Calculated properties

| compound | space group | case | method | remark | result |
|---|---|---|---|---|---|
| paraguanajuatite (bismuth(III) selenide) | - | aluminum in an interstitial position, each chemical potential set to the energy per atom of the pure element | r²SCAN+rVV10 with HSE06 band edges | a lower state may be missing; not checked against measurements | defect formation enthalpy with the Fermi energy at midgap -1.37 eV; energetically most favorable charge state, Fermi level halfway between VBM and CBM 3 e |
| BiSbTe3 | P2/m, no. 10 | aluminum in an interstitial position, atomically ordered alloy, each species in equilibrium with its pure elemental phase | rev-vdW-DF2 with HSE06 band edges | an unsure finite-size correction; a lower state may be missing; not checked against measurements | defect formation enthalpy with the Fermi energy at midgap 0.29 eV; energetically most favorable charge state, Fermi level halfway between VBM and CBM 1 e |
| rhombohedral BaTiO3 | R3m | N on O's site, in the growth that favours it most, with chemical potentials relative to the elements of -1.03 eV for N and -4.12 eV for O | r²SCAN with HSE06 band edges | not checked against measurements | defect formation enthalpy with the Fermi energy at midgap 1.90 eV |
| orthorhombic tantalum(V) nitride | - | cerium dopant on a tantalum site, 4c Wyckoff site, 6 N neighbors at an average of 2.08 Å, chemical potentials referenced to the elemental phases (Δμ_i = 0) | rev-vdW-DF2 with HSE06 band edges | not checked against measurements | defect formation enthalpy with the Fermi energy at midgap 0.74 eV; energetically most favorable charge state, Fermi level halfway between VBM and CBM -1 e |
| ordered GeSe0.75S0.25 | P-1, no. 2 | phosphorus dopant on a sulfur site, atomically ordered alloy, each species in equilibrium with its pure elemental phase | r²SCAN+rVV10 with HSE06 band edges | not checked against measurements | defect formation enthalpy with the Fermi energy at midgap 0.90 eV; energetically most favorable charge state, Fermi level halfway between VBM and CBM -1 e |
| rock-salt lead selenide | Fm-3m, no. 225 | boron in an interstitial position, each chemical potential set to the energy per atom of the pure element | rev-vdW-DF2 with HSE06 band edges | a lower state may be missing; not checked against measurements | defect formation enthalpy with the Fermi energy at midgap 2.60 eV; energetically most favorable charge state, Fermi level halfway between VBM and CBM 3 e |
| alpha-molybdenum ditelluride | - | sodium in an interstitial position, each chemical potential set to the energy per atom of the pure element | HSE06 hybrid DFT | a lower state may be missing; not checked against measurements | defect formation enthalpy with the Fermi energy at midgap 0.08 eV; energetically most favorable charge state, Fermi level halfway between VBM and CBM 1 e; charge-state +1 formation energy (E_F at the VB maximum) -0.52 eV; charge-state 0 formation energy (E_F at the VB maximum) 0.58 eV |
| GaAl3P4 | P-43m | Li on Al's site, an ordered alloy, with the pure elements as reservoirs | HSE06 hybrid DFT | not checked against measurements | defect formation enthalpy with the Fermi energy at midgap 2.25 eV; energetically most favorable charge state, Fermi level halfway between VBM and CBM -2 e; charge-state +4 formation energy (E_F at the VB maximum) 2.19 eV; charge-state -1 formation energy (E_F at the VB maximum) 3.77 eV; charge-state -2 formation energy (E_F at the VB maximum) 4.56 eV |
| ordered Mg0.5Zn0.5Se | P-4m2, no. 115 | potassium in an interstitial position, atomically ordered alloy, each species in equilibrium with its pure elemental phase | HSE06 hybrid DFT | a lower state may be missing; not checked against measurements | defect formation enthalpy with the Fermi energy at midgap 1.11 eV; energetically most favorable charge state, Fermi level halfway between VBM and CBM 1 e; charge-state +1 formation energy (E_F at the VB maximum) -0.36 eV; charge-state 0 formation energy (E_F at the VB maximum) 2.31 eV |
| luzonite Ga0.75Al0.25As | - | silver in an interstitial position, atomically ordered alloy, each species in equilibrium with its pure elemental phase | HSE06 hybrid DFT | a lower state may be missing; not checked against measurements | defect formation enthalpy with the Fermi energy at midgap 2.03 eV; energetically most favorable charge state, Fermi level halfway between VBM and CBM 1 e; charge-state +1 formation energy (E_F at the VB maximum) 1.19 eV |
| cubic cerium dioxide | - | beryllium dopant on a cerium site, each chemical potential set to the energy per atom of the pure element | HSE06 hybrid DFT | a hybrid suits this metal reservoir poorly; not checked against measurements | defect formation enthalpy with the Fermi energy at midgap 9.07 eV; energetically most favorable charge state, Fermi level halfway between VBM and CBM 2 e; charge-state +4 formation energy (E_F at the VB maximum) 3.11 eV; charge-state +3 formation energy (E_F at the VB maximum) 4.17 eV; charge-state +2 formation energy (E_F at the VB maximum) 5.44 eV; charge-state -2 formation energy (E_F at the VB maximum) 12.77 eV |
| ordered In0.5Al0.5P | P-4m2, no. 115 | nickel dopant on an aluminum site, each chemical potential set to the energy per atom of the pure element | HSE06 hybrid DFT | a hybrid suits this metal reservoir poorly; not checked against measurements | defect formation enthalpy with the Fermi energy at midgap 1.48 eV; energetically most favorable charge state, Fermi level halfway between VBM and CBM -1 e; charge-state 0 formation energy (E_F at the VB maximum) 2.34 eV; charge-state -1 formation energy (E_F at the VB maximum) 2.61 eV; charge-state -2 formation energy (E_F at the VB maximum) 4.38 eV |
| Si2CN4 | Aea2 | Ga on C's site, with the pure elements as reservoirs | rev-vdW-DF2 with HSE06 band edges | not converged with the cell's size; not checked against measurements | defect formation enthalpy with the Fermi energy at midgap 2.38 eV; energetically most favorable charge state, Fermi level halfway between VBM and CBM -1 e |
| In3AlAs4 | P-43m | Gd on Al's site, an ordered alloy, with the pure elements as reservoirs | HSE06 hybrid DFT | the guest's 4f shell is frozen; not checked against measurements | defect formation enthalpy with the Fermi energy at midgap -0.58 eV; energetically most favorable charge state, Fermi level halfway between VBM and CBM 0.00 e; charge-state 0 formation energy (E_F at the VB maximum) -0.58 eV |
| orthorhombic antimony triselenide | Pnma, no. 62 | copper in an interstitial position, each chemical potential set to the energy per atom of the pure element | r²SCAN+rVV10 with HSE06 band edges | a lower state may be missing; not checked against measurements | defect formation enthalpy with the Fermi energy at midgap 0.18 eV; energetically most favorable charge state, Fermi level halfway between VBM and CBM 1 e |
| Al7BN8 | Cm, no. 8 | lithium dopant on a boron site, atomically ordered alloy, each species in equilibrium with its pure elemental phase | rev-vdW-DF2 with HSE06 band edges | not converged with the cell's size; not checked against measurements | defect formation enthalpy with the Fermi energy at midgap 0.57 eV; energetically most favorable charge state, Fermi level halfway between VBM and CBM -2 e |
| c-boron nitride | - | manganese in an interstitial position, each chemical potential set to the energy per atom of the pure element | r²SCAN with HSE06 band edges | a lower state may be missing; not checked against measurements | defect formation enthalpy with the Fermi energy at midgap 11.92 eV; energetically most favorable charge state, Fermi level halfway between VBM and CBM 1 e |
| ordered In0.25Al0.75As | P-43m, no. 215 | magnesium in an interstitial position, atomically ordered alloy, each species in equilibrium with its pure elemental phase | r²SCAN with HSE06 band edges | a lower state may be missing; not checked against measurements | defect formation enthalpy with the Fermi energy at midgap 1.16 eV; energetically most favorable charge state, Fermi level halfway between VBM and CBM 2 e |
| MgAl2O4 spinel | Fd-3m | Be on Mg's site, with the pure elements as reservoirs | r²SCAN with HSE06 band edges | not checked against measurements | defect formation enthalpy with the Fermi energy at midgap 0.73 eV; energetically most favorable charge state, Fermi level halfway between VBM and CBM 0.00 e |
| indium gallium zinc oxide (ZnInGaO4) | R3m, no. 160 | cobalt in an interstitial position, each chemical potential set to the energy per atom of the pure element | r²SCAN with HSE06 band edges | a lower state may be missing; not checked against measurements | defect formation enthalpy with the Fermi energy at midgap 0.67 eV; energetically most favorable charge state, Fermi level halfway between VBM and CBM 2 e |
| stibnite Sb2S3 | Pnma | interstitial Ar, with the pure elements as reservoirs | rev-vdW-DF2 with HSE06 band edges | a lower state may be missing; not converged with the cell's size; not checked against measurements | defect formation enthalpy with the Fermi energy at midgap 1.81 eV; energetically most favorable charge state, Fermi level halfway between VBM and CBM 0.00 e |
| ordered Mg0.5Zn0.5O | Pmc21, no. 26 | tin dopant on a zinc site, atomically ordered alloy, each species in equilibrium with its pure elemental phase | rev-vdW-DF2 with HSE06 band edges | an unsure finite-size correction; not checked against measurements | defect formation enthalpy with the Fermi energy at midgap 0.26 eV; energetically most favorable charge state, Fermi level halfway between VBM and CBM 2 e |
| tetragonal PTO | - | beryllium dopant on a titanium site, each chemical potential set to the energy per atom of the pure element | rev-vdW-DF2 with HSE06 band edges | not checked against measurements | defect formation enthalpy with the Fermi energy at midgap 3.65 eV; energetically most favorable charge state, Fermi level halfway between VBM and CBM -2 e |
| HfSiO4 | I41/amd | interstitial Ni, with the pure elements as reservoirs | r²SCAN with HSE06 band edges | a lower state may be missing; not checked against measurements | defect formation enthalpy with the Fermi energy at midgap 3.53 eV; energetically most favorable charge state, Fermi level halfway between VBM and CBM 1 e |
| Dy2O3 | Ia-3 | interstitial Cr, with the pure elements as reservoirs | r²SCAN with HSE06 band edges | a lower state may be missing; an unsure finite-size correction; the guest's 4f shell is frozen; not checked against measurements | defect formation enthalpy with the Fermi energy at midgap 1.26 eV; energetically most favorable charge state, Fermi level halfway between VBM and CBM 3 e |
| galena (PbS) | Fm-3m | Ge on S's site, with the pure elements as reservoirs | HSE06 hybrid DFT | a lower state may be missing; not checked against measurements | defect formation enthalpy with the Fermi energy at midgap 2.85 eV; energetically most favorable charge state, Fermi level halfway between VBM and CBM -2 e; charge-state -1 formation energy (E_F at the VB maximum) 3.49 eV; charge-state -2 formation energy (E_F at the VB maximum) 3.65 eV |
| cubic scandia | Ia-3, no. 206 | tantalum dopant on a scandium site, Wyckoff position 24d, 6 O neighbors, mean distance 2.12 Å, chemical potentials referenced to the elemental phases (Δμ_i = 0) | r²SCAN with HSE06 band edges | not checked against measurements | defect formation enthalpy with the Fermi energy at midgap 1.05 eV; energetically most favorable charge state, Fermi level halfway between VBM and CBM 2 e |
| CuAu-I Ga0.5Al0.5As | - | iodine dopant on an arsenic site, atomically ordered alloy, each species in equilibrium with its pure elemental phase | rev-vdW-DF2 with HSE06 band edges | not checked against measurements | defect formation enthalpy with the Fermi energy at midgap 1.88 eV; energetically most favorable charge state, Fermi level halfway between VBM and CBM 2 e |
| ordered Ga0.75Al0.25P | P-43m, no. 215 | silver dopant on a gallium site, atomically ordered alloy, each species in equilibrium with its pure elemental phase | r²SCAN with HSE06 band edges | not checked against measurements | defect formation enthalpy with the Fermi energy at midgap 2.56 eV; energetically most favorable charge state, Fermi level halfway between VBM and CBM -1 e |
| zinc-blende aluminum antimonide | - | niobium dopant on an aluminum site, each chemical potential set to the energy per atom of the pure element | HSE06 hybrid DFT | a hybrid suits this metal reservoir poorly; not checked against measurements | defect formation enthalpy with the Fermi energy at midgap 2.20 eV; energetically most favorable charge state, Fermi level halfway between VBM and CBM 0.00 e; charge-state +1 formation energy (E_F at the VB maximum) 2.13 eV; charge-state 0 formation energy (E_F at the VB maximum) 2.20 eV; charge-state -1 formation energy (E_F at the VB maximum) 3.61 eV; charge-state -2 formation energy (E_F at the VB maximum) 5.28 eV |
| cubic perovskite STO | - | potassium dopant on a strontium site, each chemical potential set to the energy per atom of the pure element | r²SCAN with HSE06 band edges | the perfect host is probably unstable at 0 K; not checked against measurements | defect formation enthalpy with the Fermi energy at midgap 3.67 eV; energetically most favorable charge state, Fermi level halfway between VBM and CBM -1 e |
| rhombohedral antimony(III) telluride | R-3m, no. 166 | nickel dopant on an antimony site, each chemical potential set to the energy per atom of the pure element | rev-vdW-DF2 with HSE06 band edges | an unsure finite-size correction; not checked against measurements | defect formation enthalpy with the Fermi energy at midgap 0.65 eV; energetically most favorable charge state, Fermi level halfway between VBM and CBM -1 e |